[HSE06] WMoGe4 (Cmmm), neutral W vacancy, 36-atom cell: DOS within ~0.4 eV of EF = 0.130 states/eV per atom
[HISS] Al3 Hf2 Rh1 (No. 166), neutral Al antisite on the Rh site, 24 atoms per supercell: DOS within ~0.4 eV of EF = 0.481 states/eV per atom
[r2SCAN] Ru6 Ta2 Ti3 W1 (No. 71): DOS within ~0.4 eV of EF = 0.640 states/eV per atom, ΔE_mix vs. Immm Ta₅WRu₆ and Immm Ti₅WRu₆ = 40.67 meV atom⁻¹
[HSE06] Bi1 Ga2 Sr5 (No. 69): DOS within ~0.4 eV of EF = 0.698 states/eV per atom
[HSE06] ScPt2Zn3 (P6/mmm): DOS within ~0.4 eV of EF = 0.407 states/eV per atom
[EV93] In2 Mn1 O6 Sn1 (No. 146), neutral H interstitial, 40 atoms per supercell: DOS within ~0.4 eV of EF = 0.042 states/eV per atom, electron spin polarization in an energy window around EF = -12.34 %, total spin magnetic moment of the cell = 19.95 μB, maximum site-projected spin moment = 4.481 μB
[SCAN+rVV10] LaZrGe (P4/nmm), neutral Zr vacancy, 24-atom cell: DOS within ~0.4 eV of EF = 1.095 states/eV per atom
[HSE12] La2 Mg6 Si3 (No. 157), neutral La vacancy, 66 atoms per supercell: DOS within ~0.4 eV of EF = 0.203 states/eV per atom
[PBEsol] Cr23C6 (Fm-3m), Lu substituting for Cr (3-fold site), 1 in 23: DOS within ~0.4 eV of EF = 0.834 states/eV per atom
[rVV10] ZrTiSn2S8 (P2/m), P substituting for S (next to 2 Sn and 1 Ti), 1 in 16: DOS within ~0.4 eV of EF = 0.254 states/eV per atom
[PBEsol] As2 Ni4 Sc1 (No. 136): DOS within ~0.4 eV of EF = 0.723 states/eV per atom
[r²SCAN+SOC] Au4 Ge1 Mg5 (No. 123) (remark: doubtful): DOS within ~0.4 eV of EF = 0.259 states/eV per atom
[PBEsol] Hg2 La1 Pd2 (No. 69): DOS within ~0.4 eV of EF = 0.534 states/eV per atom
[PBEsol] Au1 In2 (No. 225), Mn incorporated on the Au sublattice, 1-in-8 replacement (remark: doubtful: a missing or small moment may come from starting with too little spin, or none): DOS within ~0.4 eV of EF = 0.470 states/eV per atom
[r²SCAN+D3(BJ)] S5 Te3 V2 W2 (No. 156), Nb incorporated on the W sublattice (next to 6 Te), 1-in-6 replacement: DOS within ~0.4 eV of EF = 0.364 states/eV per atom, electron spin polarization in an energy window around EF = -5.57 %, total spin magnetic moment of the cell = 5.879 μB, maximum site-projected spin moment = 1.104 μB
[N12] Au2 Cu3 Zn3 (No. 47), neutral Au vacancy, 32 atoms per supercell: DOS within ~0.4 eV of EF = 0.282 states/eV per atom
[HSE12s] Ge1 Nb2 Ti1 (No. 63): DOS within ~0.4 eV of EF = 0.569 states/eV per atom, ΔE_mix vs. Cmcm Ti₃Ge and Cmcm Nb₃Ge = 62.15 meV atom⁻¹
[r²SCAN+rVV10] Au1 Fe2 Pd5 (No. 55), neutral Pd vacancy (site 1 of 3), 32 atoms per supercell: DOS within ~0.4 eV of EF = 0.691 states/eV per atom, electron spin polarization in an energy window around EF = -55.49 %, total spin magnetic moment of the cell = 33.92 μB, maximum site-projected spin moment = 3.598 μB
[PBEsol] Ag2 Ti3 (No. 139), neutral Ti antisite on the Ag site, 25 atoms per supercell: DOS within ~0.4 eV of EF = 1.172 states/eV per atom
[LDA] C15 NbCo₂ (No. 227), Li incorporated on the Nb sublattice, 1-in-8 replacement: DOS within ~0.4 eV of EF = 1.414 states/eV per atom
[HSE06] hollandite KCr₄O₈, Fe incorporated on the Cr sublattice, 25% Fe substitution: DOS within ~0.4 eV of EF = 0.004 states/eV per atom
[r²SCAN+SOC] Pt3Cu2Al10 (I4/mmm): DOS within ~0.4 eV of EF = 0.344 states/eV per atom
[HSE06] ordered Hf₀.₅Zr₀.₅Ge (No. 26), As incorporated on the Ge sublattice (next to 2 Ge, 4 Hf and 3 Zr), 1-in-16 replacement: DOS within ~0.4 eV of EF = 0.260 states/eV per atom
[BLYP] cubic Laves phase TiCr₂: DOS within ~0.4 eV of EF = 0.790 states/eV per atom